First-principles data

AgAl4 (R-3m), (10-11) surface, 5.0 Å film / GGA-PBEsol / surface formation energy 1.01 J/m^2
Al4NiRu(11-20) slab (R-3m, rhombohedral), 4.0 Å film / LDA (remark: doubtful: it includes the strain energy of another functional's geometry) / surface formation energy 1.67 J/m^2
IrSi2Ti(100) slab (Pmn21, orthorhombic), 7.9 Å film / PET-OMat-S (machine-learned potential) / surface formation energy 1.34 J/m^2
L10 AuCu(110) slab, 12.1 Å film / RPBE (remark: doubtful: it includes the strain energy of another functional's geometry) / surface formation energy 1.13 J/m^2